In-Ga-Zn oxide (amorphous, 1:3:2 metal atomic ratio), Zn atom (bonded to 5 O at 1.96 to 2.24 Å), defect-free, quenched sample 6 by r²SCAN with semicore states (remark: such values missed their lab check; a learned potential made the glass) => electric quadrupole interaction constant C_Q(⁶⁷Zn) -19.3 MHz
amorphous In-Zn oxide (In:Zn = 1:2), Zn atom (bonded to 4 O; 3.83 Å from the defect) at interstitial H (charge -1; as a hydroxyl; nearest metals Zn at 2.5 Å, Zn at 2.6 Å, Zn at 2.7 Å, Zn at 2.8 Å and Zn at 2.9 Å) by LAK on r²SCAN geometries (remark: such values missed their lab check; a learned potential made the glass; it may ionize in a larger cell; metals trap two of the electrons, and in HSE06 such forms are almost never as stable as charge +1; includes a lasting rearrangement of the glass) => electric quadrupole interaction constant C_Q(⁶⁷Zn) 16.2 MHz